Simulation summary

At the BLYP level, Zn₃BeTeS₃ (space group Cm, No. 8) shows a calculated band gap of 2.07 eV.